rocksalt-structured AlN with substitutional Er at a cation fraction of 50% (stress-free, one quasi-random Al24Er24N48 cell) was studied in r2SCAN+rVV10, where its average volume per cation equals 23.55 Å³.
A vacancy–Ga defect pair (V_Zn–Ga_Zn) in monoclinic ZnGaInO4 (No. 10) (Ga and Zn ordered in rows, charge -1, atom: O with 3 In at 2.09 to 2.10 Å, 2.0 Å from the defect) was studied in HSE06 ΔSCF on r2SCAN geometries (remark: such values missed their lab check), where its O 1s binding energy shift with respect to the corresponding site in the pristine bulk equals -1.17 eV and its O 1s core-level binding energy shift relative to the average over O sites in the perfect crystal equals -1.41 eV.
Within ωB97M-V//r2SCAN+rVV10, the reaction O-WF5* + BEt3 → O-WEtF4* + BEt2F (ligand swap with a co-reactant; following O-H* + WF6 → O-WF5* + HF; the grafted W is bonded to one O of the surface) on hydroxylated (101) surface of α-cristobalite SiO2, 4.9 OH nm⁻², all single silanols (1.63 nm² cell) (remark: not checked against measurements) is found to have a transition-state energy relative to the adsorbed state of 1.34 eV, a transition-state energy relative to the separated reactants of 0.72 eV, a reverse activation energy from the adsorbed products of 1.19 eV and a max(E_j − E_i) over all states i and later states j of the reaction path, including the desorbed state of 1.34 eV.
Within HISS, N on O's site in amorphous In-Ga-Zn oxide (In:Ga:Zn = 1:1:4) (at an O site originally bonded to Zn at 1.97 Å, Zn at 1.97 Å, In at 2.08 Å, In at 2.48 Å) (remark: a learned potential made the glass; not checked against measurements, and a related check on crystals missed; one site in one model) is found to have an energy of reaction of ½N2 with the oxygen vacancy of charge 0 to give a filled site of charge -1 (Fermi level at the bottom of the conduction band, negative if energetically favourable) of 0.63 eV and an energy of reaction of ½N2 with the oxygen vacancy of charge +2 to give a filled site of charge -1 (Fermi level at the bottom of the conduction band, negative if energetically favourable) of -0.36 eV.
the aqueous cleavage of the Si-H bond of Si(NH2)3-H (a cluster model of hydrogen-rich nitride or polysilazane) by water (3 further explicit waters, in pure water, associative path) was studied in r2SCAN-D4/SMD//B3LYP-D4 (remark: this method missed its lab check; the change with temperature is unreliable; probably overstates the barrier, as another protonated group would leave first), where its log10 of the pseudo-first-order Eyring rate constant per bond in s⁻¹ at 80 °C in pure water equals -0.8 and its log10 of the pseudo-first-order Eyring rate constant per bond in s⁻¹ at 160 °C in pure water equals 1.4.
Within r2SCAN meta-GGA, Ba-substituted polar orthorhombic Hf0.5Zr0.5O2 with Ba on 3.12% of cation sites and 1.56% of the O sites vacant to compensate it ((111) film at -3% biaxial strain, one quasi-random Zr16Hf15BaO63 cell, single domain, axis 1 the long one and 3 along the polarization as counted from fluorite) (remark: not checked against measurements) is found to have an elastic stiffness constant C44 of 90 GPa, an elastic stiffness constant C55 of 92 GPa and an elastic stiffness constant C66 of 125 GPa.
The reaction Hf(NMe2)4 → C8H23HfN4* + H* (by C-H scission, on the surface's metal atoms; Hf(NMe2)4 = tetrakis(dimethylamido)hafnium) at a full inhibitor layer of pyridine (bound by pyridine → C5H4N* + ½ H2; 4.5 per nm²), less one molecule per cell, on bare TiN(100) (1.78 nm² cell) was studied in rev-vdW-DF2//r2SCAN+rVV10 (remark: not checked against measurements; a higher saddle may lie on the way), where its transition-state energy relative to the separated reactants equals 1.93 eV and its ΔE_TS, inhibited minus uninhibited surface, each at its best site equals 3.44 eV.
the gas-phase reaction SiH3(NHiPr) → SiH4 + HN=CMe2 was studied in r2SCAN-D4//PBE0-D3(BJ) (remark: not checked against measurements), where its ΔH_rxn at 298 K equals 118.5 kJ mol⁻¹.